Calculated properties

r2SCAN gives Sc8Ru2Al [Imm2] a L* (CIELAB colour) of 77, an a* value of 0.00, a CIELAB b* (+ yellow, − blue) of 1 and a chroma C* of 1.